Calculated properties

crystal  symmetry  theory  mean atomic volume [Å^3/atom]
C17H16O  P2_1  r2SCAN+rVV10  9